Simulation summary

Within transition-state theory on HSE06-D3(BJ)//r2SCAN+rVV10 with a CCSD(T) cluster correction, the etch step (*Si)3SiF + H2O(g) → (*Si)3Si(OH) + HF(g) (H2O replacing F) on Si(111):F (1 F per top Si) (cell area 1.15 nm²) (remark: r2SCAN+rVV10 missed its lab check on barriers) is found to have a log10(r/s⁻¹) for barrier crossing per vacant site from the gas at 1 Torr and 25 °C of -13.4, a log10(r/s⁻¹) for barrier crossing per vacant site from the gas at 1 Torr and 250 °C of -6.8, a log10(r/s⁻¹) for barrier crossing per vacant site from the gas at 1 Torr and 600 °C of -3.1 and a common logarithm of the rate coefficient in s⁻¹ for crossing the barrier from the adsorbed state at 25 °C of -6.0.
The reaction O-SiH(NMe2)2* + N2O → O-Si(NMe2)2(OH)* + N2 (oxidant's insertion; following O-H* + SiH(NMe2)3 → O-SiH(NMe2)2* + HNMe2; the grafted Si is bonded to one O of the surface) on SiO₂(101) surface (α-cristobalite) bearing 4.9 OH/nm² as single silanols (1.63 nm² supercell) was studied in transition-state theory on ωB97M-V//r2SCAN+rVV10 (remark: not checked against measurements), where its log10(rate/s⁻¹) per free site from the gas at 1 Torr, 100 °C equals -22.1, its log10(rate/s⁻¹) per free site from the gas at 1 Torr, 200 °C equals -16.7, its log10(rate/s⁻¹) per free site from the gas at 1 Torr, 300 °C equals -13.2, its log10(rate/s⁻¹) per free site from the gas at 1 Torr, 400 °C equals -10.7, its log10 of the rate coefficient in s⁻¹ for crossing the barrier out of the adsorbed state at 100 °C equals -17.0 and its log10 of the rate coefficient in s⁻¹ for crossing the barrier out of the adsorbed state at 200 °C equals -10.7.
The reaction SiHCl3(g) → SiHCl2* + Cl* (dissociative adsorption) at the two atoms of one dimer (bare Ge and bare Ge) on strained Si₀.₅Ge₀.₅(001)-(2×1):H, lattice-matched in plane to Si (−2.0%), with the reaction site excluded from the H coverage (2.36 nm² supercell) was studied in transition-state theory on r2SCAN+rVV10 (remark: this method missed its lab check on barriers; one random arrangement of the alloy), where its log10(rate/s⁻¹) per free site from the gas at 1 Torr, 400 °C equals 0.3, its log10(rate/s⁻¹) per free site from the gas at 1 Torr, 600 °C equals 0.5, its log10(rate/s⁻¹) per free site from the gas at 1 Torr, 800 °C equals 0.7, its log10(rate/s⁻¹) per free site from the gas at 1 Torr, 1000 °C equals 0.8, its log10 of the rate coefficient in s⁻¹ for crossing the barrier out of the adsorbed state at 400 °C equals 8.3 and its log10 of the rate coefficient in s⁻¹ for crossing the barrier out of the adsorbed state at 600 °C equals 9.1.